| Compound | Space group | Theory | Formation energy [eV per atom] |
|---|---|---|---|
| NbReSi | P-62m | r²SCAN | -0.56 |
| KSc4SbAs2Te2 | R-3m | r²SCAN | -1.42 |
| LaPdGa6 | P4/mmm | r²SCAN | -0.58 |
| Hf2(CN2)N2 | P-3m1 | r2SCAN+rVV10 | -1.36 |